Simulation summary

ωB97M-V//ωB97X-D3(BJ) gives gaseous SnF2(NH2) (name: amidodifluorotin) a weight of Sn-centered 5s orbitals in the vertical-ionization hole orbital of 33 %, a weight of N-centered 2p orbitals in the vertical-ionization hole orbital of 26 %, a weight of Sn-centered 5p orbitals in the vertical-ionization hole orbital of 21 %, a weight of F-centered 2p orbitals in the vertical-ionization hole orbital of 15 %, a vacated-MO fraction outside the free atoms' occupied AO shells (vertical ionization) of 4 % and a root-mean-square (RMS) radius of the orbital from which the electron is removed in vertical ionization of 1.8 Å.